Simulation summary

formula	system	method	shortest Sc-Ru distance from the solute [Å]	Bader charge of the Sc solute [e]	Voronoi volume of the Sc solute [Å³]
Sc-doped (10-11)[1-210] symmetric tilt GB in hcp Ru	most stable solute configuration, Γ = 1/0.66 atoms/nm²	r²SCAN	2.66	1.52	15.0